We ran r2SCAN meta-GGA on RhPt5Sn2 (space group Pbam, No. 55) and found that its average atomic basin volume of rhodium from Bader analysis is 15.2 Å3, its average atomic basin volume of platinum from Bader analysis is 17.3 Å3 and its average atomic basin volume of tin from Bader analysis is 13.6 Å3. When Ba2MgBiAs (space group Cmc21) is calculated with r²SCAN+rVV10, the average atomic basin volume of barium from Bader analysis is 31.5 Å3, the average atomic basin volume of magnesium from Bader analysis is 8.9 Å3, the average atomic basin volume of bismuth from Bader analysis is 56.4 Å3 and the average atomic basin volume of arsenic from Bader analysis is 51.7 Å3. When Hf2Rh3Pd3 (space group Pmmm, No. 47) is calculated with r2SCAN meta-GGA, the average atomic basin volume of hafnium from Bader analysis is 12.1 Å3, the average atomic basin volume of rhodium from Bader analysis is 16.7 Å3 and the average atomic basin volume of palladium from Bader analysis is 16.3 Å3. When FeTeS (space group Pmn2_1, No. 31) is calculated with r2SCAN meta-GGA, the average atomic basin volume of iron from Bader analysis is 10.7 Å3, the average atomic basin volume of tellurium from Bader analysis is 22.3 Å3 and the average atomic basin volume of sulfur from Bader analysis is 18.8 Å3. When WMnFe (space group Imma, No. 74) is calculated with r2SCAN meta-GGA, the average atomic basin volume of tungsten from Bader analysis is 16.3 Å3, the average atomic basin volume of manganese from Bader analysis is 10.7 Å3 and the average atomic basin volume of iron from Bader analysis is 11.3 Å3. We ran r2SCAN meta-GGA on Ca2Mg5Si8O22F2 (space group C2/m, No. 12) and found that its average atomic basin volume of calcium from Bader analysis is 11.7 Å3, its average atomic basin volume of magnesium from Bader analysis is 4.5 Å3, its average atomic basin volume of silicon from Bader analysis is 2.8 Å3, its average atomic basin volume of oxygen from Bader analysis is 15.6 Å3 and its average atomic basin volume of fluorine from Bader analysis is 15.0 Å3. We ran r2SCAN meta-GGA on La4Co3Al16 (space group P4/mmm, No. 123) and found that its average atomic basin volume of lanthanum from Bader analysis is 21.7 Å3, its average atomic basin volume of cobalt from Bader analysis is 27.5 Å3 and its average atomic basin volume of aluminum from Bader analysis is 16.6 Å3. We ran r2SCAN meta-GGA on Sc2CrRu5B2 (space group P4/mbm) and found that its average atomic basin volume of scandium from Bader analysis is 9.5 Å3, its average atomic basin volume of chromium from Bader analysis is 10.3 Å3, its average atomic basin volume of ruthenium from Bader analysis is 16.7 Å3 and its average atomic basin volume of boron from Bader analysis is 7.8 Å3. When Mn2InC (space group P63/mmc) is calculated with r2SCAN meta-GGA, the average atomic basin volume of manganese from Bader analysis is 10.4 Å3, the average atomic basin volume of indium from Bader analysis is 20.5 Å3 and the average atomic basin volume of carbon from Bader analysis is 10.1 Å3. We ran r2SCAN meta-GGA on Ni3Ge (space group Pmmn, No. 59) and found that its average atomic basin volume of nickel from Bader analysis is 10.5 Å3 and its average atomic basin volume of germanium from Bader analysis is 12.5 Å3. When RbCdPuS3 (space group P2_1/m, No. 11) is calculated with r²SCAN+rVV10, the average atomic basin volume of rubidium from Bader analysis is 28.4 Å3, the average atomic basin volume of cadmium from Bader analysis is 18.7 Å3, the average atomic basin volume of plutonium from Bader analysis is 20.8 Å3 and the average atomic basin volume of sulfur from Bader analysis is 33.0 Å3. When FeNi15Ge4 (space group P4/mmm) is calculated with r2SCAN meta-GGA, the average atomic basin volume of iron from Bader analysis is 10.0 Å3, the average atomic basin volume of nickel from Bader analysis is 10.7 Å3 and the average atomic basin volume of germanium from Bader analysis is 12.4 Å3. When Ba3Zn5Sc2O11 (space group F-43m, No. 216) is calculated with r2SCAN meta-GGA, the average atomic basin volume of barium from Bader analysis is 23.6 Å3, the average atomic basin volume of zinc from Bader analysis is 10.2 Å3, the average atomic basin volume of scandium from Bader analysis is 8.4 Å3 and the average atomic basin volume of oxygen from Bader analysis is 13.9 Å3. We ran r²SCAN+rVV10 on Rb2BaTlAs2 (space group Pmc2_1, No. 26) and found that its average atomic basin volume of rubidium from Bader analysis is 29.9 Å3, its average atomic basin volume of barium from Bader analysis is 29.4 Å3, its average atomic basin volume of thallium from Bader analysis is 31.9 Å3 and its average atomic basin volume of arsenic from Bader analysis is 41.6 Å3. When Mg3RhAu2Ga3 (space group P-62m, No. 189) is calculated with r2SCAN meta-GGA, the average atomic basin volume of magnesium from Bader analysis is 5.9 Å3, the average atomic basin volume of rhodium from Bader analysis is 22.6 Å3, the average atomic basin volume of gold from Bader analysis is 29.4 Å3 and the average atomic basin volume of gallium from Bader analysis is 17.6 Å3. We ran r2SCAN meta-GGA on LaNi2Al3 (space group Cmcm) and found that its average atomic basin volume of lanthanum from Bader analysis is 23.1 Å3, its average atomic basin volume of nickel from Bader analysis is 22.3 Å3 and its average atomic basin volume of aluminum from Bader analysis is 11.1 Å3.